Calculated properties

We ran r2SCAN+D4 on C₂H₄O₂Se₂ (#4) and found that its formation energy per atom is -0.37 eV per atom.